Computed values

| formula | system | theory | remark | result |
|---|---|---|---|---|
| the gas-phase reaction MnBr → Mn + Br | - | a collision-limit estimate on r2SCAN-D4//PBE0-D3(BJ) | not checked against measurements | maximum possible log10 k∞ at 200 °C, k∞ in s⁻¹ -23.6; maximum possible log10 k∞ at 300 °C, k∞ in s⁻¹ -17.0; maximum possible log10 k∞ at 400 °C, k∞ in s⁻¹ -12.4 |
| the gas-phase reaction YEtCl2 → YCl2 + Et | - | a collision-limit estimate on ωB97M-V//PBE0-D3(BJ) | not checked against measurements | maximum possible log10 k∞ at 200 °C, k∞ in s⁻¹ -11.7; maximum possible log10 k∞ at 300 °C, k∞ in s⁻¹ -6.4; maximum possible log10 k∞ at 400 °C, k∞ in s⁻¹ -2.6 |
| gas-phase reaction [In(OH)]2 → 2 In(OH) | - | a collision-limit estimate on ωB97M-V//PBE0-D3(BJ) | not checked against measurements | maximum possible log10 k∞ at 200 °C, k∞ in s⁻¹ 1.0; maximum possible log10 k∞ at 300 °C, k∞ in s⁻¹ 3.9; maximum possible log10 k∞ at 400 °C, k∞ in s⁻¹ 5.9 |
| gas-phase reaction SiCl3(NEtMe) → SiCl3 + NEtMe | - | a collision-limit estimate on PBE0-D3(BJ) | not checked against measurements | maximum possible log10 k∞ at 200 °C, k∞ in s⁻¹ -22.5; maximum possible log10 k∞ at 300 °C, k∞ in s⁻¹ -15.1; maximum possible log10 k∞ at 400 °C, k∞ in s⁻¹ -9.9 |
| gas-phase reaction Ir(acac)(CO)2 → Ir(acac)(CO) + CO | acac: acetylacetonato | a collision-limit estimate on PBE0-D3(BJ) | not checked against measurements | maximum possible log10 k∞ at 200 °C, k∞ in s⁻¹ -14.8; maximum possible log10 k∞ at 300 °C, k∞ in s⁻¹ -9.0; maximum possible log10 k∞ at 400 °C, k∞ in s⁻¹ -5.0 |
| the gas-phase reaction InMe3(OMe2) → InMe3 + Me2O | - | a collision-limit estimate on ωB97M-V//PBE0-D3(BJ) | not checked against measurements | maximum possible log10 k∞ at 200 °C, k∞ in s⁻¹ 11.9; maximum possible log10 k∞ at 300 °C, k∞ in s⁻¹ 12.9 |
| gas-phase reaction ReO3F → ReO3 + F | - | a collision-limit estimate on CCSD(T)//PBE0-D3(BJ) | not checked against measurements | maximum possible log10 k∞ at 200 °C, k∞ in s⁻¹ -39.3; maximum possible log10 k∞ at 300 °C, k∞ in s⁻¹ -29.4; maximum possible log10 k∞ at 400 °C, k∞ in s⁻¹ -22.4 |
| gas-phase reaction ZnCl(acac) → ZnCl + acac | acac: acetylacetonato | a collision-limit estimate on PBE0-D3(BJ) | not checked against measurements | maximum possible log10 k∞ at 200 °C, k∞ in s⁻¹ -23.6; maximum possible log10 k∞ at 300 °C, k∞ in s⁻¹ -16.0; maximum possible log10 k∞ at 400 °C, k∞ in s⁻¹ -10.7 |
| gas-phase reaction BCl2Br → BCl2 + Br | - | a collision-limit estimate on ωB97M(2)//PBE0-D3(BJ) | not checked against measurements | maximum possible log10 k∞ at 200 °C, k∞ in s⁻¹ -29.5; maximum possible log10 k∞ at 300 °C, k∞ in s⁻¹ -21.4; maximum possible log10 k∞ at 400 °C, k∞ in s⁻¹ -15.8 |
| gas-phase reaction PMe2 → PMe + Me | - | a collision-limit estimate on ωB97M-V//PBE0-D3(BJ) | not checked against measurements | maximum possible log10 k∞ at 200 °C, k∞ in s⁻¹ -14.5; maximum possible log10 k∞ at 300 °C, k∞ in s⁻¹ -8.9; maximum possible log10 k∞ at 400 °C, k∞ in s⁻¹ -5.0 |
| gas-phase reaction PbMe → Pb + Me | - | a collision-limit estimate on ωB97M-V//PBE0-D3(BJ) | not checked against measurements; spin-orbit coupling is treated only roughly | maximum possible log10 k∞ at 200 °C, k∞ in s⁻¹ -0.9; maximum possible log10 k∞ at 300 °C, k∞ in s⁻¹ 1.9; maximum possible log10 k∞ at 400 °C, k∞ in s⁻¹ 3.8 |
| gas-phase reaction TiCl4(NMe3) → TiCl4 + NMe3 | - | a collision-limit estimate on r2SCAN-D4//PBE0-D3(BJ) | not checked against measurements; at the collision or kT/h limit | maximum possible log10 k∞ at 300 °C, k∞ in s⁻¹ 13.1; maximum possible log10 k∞ at 400 °C, k∞ in s⁻¹ 13.1 |
| gas-phase reaction SiHCl3 → SiCl3 + H | - | a collision-limit estimate on PBE0-D3(BJ) | not checked against measurements | maximum possible log10 k∞ at 200 °C, k∞ in s⁻¹ -23.3; maximum possible log10 k∞ at 300 °C, k∞ in s⁻¹ -16.2; maximum possible log10 k∞ at 400 °C, k∞ in s⁻¹ -11.3 |
| gas-phase reaction GaCl2(NHiPr) → GaCl2 + NHiPr | - | a collision-limit estimate on PBE0-D3(BJ) | not checked against measurements | maximum possible log10 k∞ at 200 °C, k∞ in s⁻¹ -15.9; maximum possible log10 k∞ at 300 °C, k∞ in s⁻¹ -9.6; maximum possible log10 k∞ at 400 °C, k∞ in s⁻¹ -5.2 |
| gas-phase reaction [GaH2Br]2 → 2 GaH2Br | - | a collision-limit estimate on ωB97M(2)//PBE0-D3(BJ) | not checked against measurements | maximum possible log10 k∞ at 200 °C, k∞ in s⁻¹ 6.8; maximum possible log10 k∞ at 300 °C, k∞ in s⁻¹ 8.7; maximum possible log10 k∞ at 400 °C, k∞ in s⁻¹ 10.1 |
| the gas-phase reaction Co(CO)2(NO)(PMe3) → Co(CO)(NO)(PMe3) + CO | - | a collision-limit estimate on PBE0-D3(BJ) | not checked against measurements; the functionals disagree widely | maximum possible log10 k∞ at 200 °C, k∞ in s⁻¹ 1.7; maximum possible log10 k∞ at 300 °C, k∞ in s⁻¹ 4.7; maximum possible log10 k∞ at 400 °C, k∞ in s⁻¹ 6.8 |
| the gas-phase reaction ZrCl3(hmds) → ZrCl3 + hmds | hmds: bis(trimethylsilyl)amido | a collision-limit estimate on PBE0-D3(BJ) | not checked against measurements | maximum possible log10 k∞ at 200 °C, k∞ in s⁻¹ -28.2; maximum possible log10 k∞ at 300 °C, k∞ in s⁻¹ -19.7; maximum possible log10 k∞ at 400 °C, k∞ in s⁻¹ -13.7 |
| gas-phase reaction BiH2I → BiH2 + I | - | a collision-limit estimate on CCSD(T)//PBE0-D3(BJ) | not checked against measurements | maximum possible log10 k∞ at 200 °C, k∞ in s⁻¹ -5.4; maximum possible log10 k∞ at 300 °C, k∞ in s⁻¹ -1.8; maximum possible log10 k∞ at 400 °C, k∞ in s⁻¹ 0.8 |
| gas-phase reaction P(NiPr2)3 → P(NiPr2)2 + NiPr2 | - | a collision-limit estimate on PBE0-D3(BJ) | not checked against measurements | maximum possible log10 k∞ at 200 °C, k∞ in s⁻¹ -2.8; maximum possible log10 k∞ at 300 °C, k∞ in s⁻¹ 1.5; maximum possible log10 k∞ at 400 °C, k∞ in s⁻¹ 4.5 |
| gas-phase reaction YCl3(NH3) → YCl3 + NH3 | - | a collision-limit estimate on r2SCAN-D4//PBE0-D3(BJ) | not checked against measurements | maximum possible log10 k∞ at 200 °C, k∞ in s⁻¹ 1.3; maximum possible log10 k∞ at 300 °C, k∞ in s⁻¹ 4.1; maximum possible log10 k∞ at 400 °C, k∞ in s⁻¹ 6.0 |
| the gas-phase reaction TiCl3(OiPr) → TiCl2(OiPr) + Cl | - | a collision-limit estimate on CCSD(T)//PBE0-D3(BJ) | not checked against measurements | maximum possible log10 k∞ at 200 °C, k∞ in s⁻¹ -25.7; maximum possible log10 k∞ at 300 °C, k∞ in s⁻¹ -18.2; maximum possible log10 k∞ at 400 °C, k∞ in s⁻¹ -12.9 |
| the gas-phase reaction TaCl4Br → TaCl4 + Br | - | a collision-limit estimate on ωB97M-V//PBE0-D3(BJ) | not checked against measurements | maximum possible log10 k∞ at 200 °C, k∞ in s⁻¹ -12.0; maximum possible log10 k∞ at 300 °C, k∞ in s⁻¹ -7.0; maximum possible log10 k∞ at 400 °C, k∞ in s⁻¹ -3.5 |
| gas-phase reaction GeCl3(acac) → GeCl3 + acac | acac: acetylacetonato | a collision-limit estimate on PBE0-D3(BJ) | not checked against measurements | maximum possible log10 k∞ at 200 °C, k∞ in s⁻¹ -9.9; maximum possible log10 k∞ at 300 °C, k∞ in s⁻¹ -4.5; maximum possible log10 k∞ at 400 °C, k∞ in s⁻¹ -0.8 |
| gas-phase reaction ReMe(CO)5 → ReMe(CO)4 + CO | - | a collision-limit estimate on ωB97M-V//PBE0-D3(BJ) | not checked against measurements | maximum possible log10 k∞ at 200 °C, k∞ in s⁻¹ 2.0; maximum possible log10 k∞ at 300 °C, k∞ in s⁻¹ 4.9; maximum possible log10 k∞ at 400 °C, k∞ in s⁻¹ 7.0 |
| gas-phase reaction InH2(OiPr) → InH(OiPr) + H | - | a collision-limit estimate on r2SCAN-D4//PBE0-D3(BJ) | not checked against measurements | maximum possible log10 k∞ at 200 °C, k∞ in s⁻¹ -14.0; maximum possible log10 k∞ at 300 °C, k∞ in s⁻¹ -8.7; maximum possible log10 k∞ at 400 °C, k∞ in s⁻¹ -5.0 |
| the gas-phase reaction TiPh(NMe2)3 → Ti(NMe2)3 + Ph | - | a collision-limit estimate on ωB97M-V//PBE0-D3(BJ) | not checked against measurements; unsure, as CCSD(T) disagrees | maximum possible log10 k∞ at 200 °C, k∞ in s⁻¹ -15.0; maximum possible log10 k∞ at 300 °C, k∞ in s⁻¹ -9.0; maximum possible log10 k∞ at 400 °C, k∞ in s⁻¹ -4.8 |
| gas-phase reaction CoCp(chd) → CoCp + chd | chd: 1,3-cyclohexadiene | a collision-limit estimate on ωB97M(2)//PBE0-D3(BJ) | not checked against measurements; far from the other functionals | maximum possible log10 k∞ at 200 °C, k∞ in s⁻¹ -26.9; maximum possible log10 k∞ at 300 °C, k∞ in s⁻¹ -18.7; maximum possible log10 k∞ at 400 °C, k∞ in s⁻¹ -13.0 |
| gas-phase reaction Hf(NCO)4 → Hf(NCO)3 + NCO | - | a collision-limit estimate on ωB97M(2)//PBE0-D3(BJ) | not checked against measurements | maximum possible log10 k∞ at 200 °C, k∞ in s⁻¹ -39.2; maximum possible log10 k∞ at 300 °C, k∞ in s⁻¹ -29.0; maximum possible log10 k∞ at 400 °C, k∞ in s⁻¹ -21.8 |
| gas-phase reaction [Ag(OMe)]2 → 2 Ag(OMe) | - | a collision-limit estimate on ωB97M-V//PBE0-D3(BJ) | not checked against measurements | maximum possible log10 k∞ at 200 °C, k∞ in s⁻¹ -1.9; maximum possible log10 k∞ at 300 °C, k∞ in s⁻¹ 1.6; maximum possible log10 k∞ at 400 °C, k∞ in s⁻¹ 4.1 |
| gas-phase reaction [Zr(SiH3)4]2 → 2 Zr(SiH3)4 | - | a collision-limit estimate on CCSD(T)//PBE0-D3(BJ) | not checked against measurements; a species has a lower, rearranged form | maximum possible log10 k∞ at 200 °C, k∞ in s⁻¹ -24.0; maximum possible log10 k∞ at 300 °C, k∞ in s⁻¹ -15.5; maximum possible log10 k∞ at 400 °C, k∞ in s⁻¹ -9.6 |
| gas-phase reaction [Ti(NCO)4]2 → 2 Ti(NCO)4 | - | a collision-limit estimate on ωB97M-V//PBE0-D3(BJ) | not checked against measurements; at the collision or kT/h limit | maximum possible log10 k∞ at 200 °C, k∞ in s⁻¹ 13.0; maximum possible log10 k∞ at 300 °C, k∞ in s⁻¹ 13.1 |
| gas-phase reaction BMe2(dmp) → BMe2 + dmp | dmp: 3-dimethylaminopropyl | a collision-limit estimate on PBE0-D3(BJ) | not checked against measurements | maximum possible log10 k∞ at 200 °C, k∞ in s⁻¹ -28.7; maximum possible log10 k∞ at 300 °C, k∞ in s⁻¹ -19.8; maximum possible log10 k∞ at 400 °C, k∞ in s⁻¹ -13.5 |